DFT results

r2SCAN meta-GGA run on CTaZr in P3m1, no. 156 finished: formation energy = -0.63 eV/atom
r2SCAN meta-GGA run on AlCa in Cmcm, no. 63 finished: interband ε2 (0.5 eV) = 40, interband ε2 (0.75 eV) = 20, interband ε2 (1 eV) = 20, interband ε2 (1.25 eV) = 29, interband ε2 (1.5 eV) = 26, interband ε2 (2 eV) = 14
r2SCAN meta-GGA run on Hf4GaSi in P4/mcc finished: unscreened plasma energy of free electrons = 3.47 eV, least unscreened plasma energy over polarisations = 2.91 eV, lowest plasmon = 16.95 eV, sunlight absorbed by an opaque piece = 47 %, daylight through a 10 nm film = 30 %, width of hyperbolic range = 0.00 eV
r2SCAN meta-GGA run on beta-Ca3N2 finished: bulk over shear modulus = 1.87, longitudinal sound speed = 6.97 km/s, transverse sound speed = 3.89 km/s, mean sound speed = 4.33 km/s, Debye temperature = 491 K, minimum lattice thermal conductivity = 1.2 W/(m K)
r2SCAN meta-GGA run on Sc3RhZn2 in Cmmm finished: states at the Fermi level = 0.58 per eV per atom
r2SCAN meta-GGA run on Mn3Si in Pmmn, no. 59 finished: nearest neighbours (Mn–Si) = 2.53 Å, nearest neighbours (Mn–Mn) = 2.54 Å
r2SCAN meta-GGA run on AlCu2GaNi2Ti2 in P-4m2, no. 115 finished: states at the Fermi level per eV per atom of its element (Ti 3d) = 0.84, states at the Fermi level per eV per atom of its element (Ni 3d) = 0.38, states at the Fermi level per eV per atom of its element (Cu 3d) = 0.15, states at the Fermi level per eV per atom of its element (Ga 4s) = 0.011, states at the Fermi level per eV per atom of its element (Ga 4p) = 0.19, states at the Fermi level per eV per atom of its element (Al 3p) = 0.23
r2SCAN+rVV10 run on In2Se2Te in C2/m, no. 12 finished: elastic constant (C46) = 0.1 GPa
r2SCAN+rVV10 run on AsBa12Pt5 in C2/m, no. 12 finished: elastic constant (C11) = 33.5 GPa, elastic constant (C12) = 12.8 GPa, elastic constant (C13) = 8.4 GPa, elastic constant (C22) = 33.4 GPa, elastic constant (C23) = 8.6 GPa, elastic constant (C33) = 20.7 GPa
r2SCAN meta-GGA run on AgPd4Sb in C2/m, no. 12 finished: plasma frequency = 5.37 eV, rms Fermi velocity = 6.76 ×10⁵ m/s, resistivity times mean free path = 12.2 ×10⁻¹⁶ Ω m², lowest plasma frequency = 4.43 eV, highest plasma frequency = 5.96 eV, resistivity times mean free path along best axis = 10.1 ×10⁻¹⁶ Ω m²
r2SCAN meta-GGA run on Ir2Ni4Pt3 in C2/m, no. 12 finished: states at the Fermi level per eV per atom of its element (Ni 3d) = 1.13, states at the Fermi level per eV per atom of its element (Ir 5d) = 0.90, states at the Fermi level per eV per atom of its element (Pt 5d) = 0.55
r2SCAN+U+rVV10 run on Br8CrGe2Tl in P-3, no. 147 finished: energy above hull = 41 meV/atom, density = 4.95 g/cm³, formation energy with spin-orbit coupling = -0.725 eV/atom